First-principles data

bare θ-TaN(0001), Ta termination, ordered monolayer of the thiol C10H5F17S (R-SH → RS* + ½ H2, R = 1H,1H,2H,2H-perfluorodecyl), coverage 3.84 molecules nm⁻², 2 per surface cell | rev-vdW-DF2 (remark: not checked against measurements; the uncoated surface has a lower, rebuilt form) | reaction energy per molecule (from the uncoated surface and the gas, negative if favourable) -3.61 eV | reaction energy per area (from the uncoated surface and the gas, negative if favourable) -13.9 eV/nm²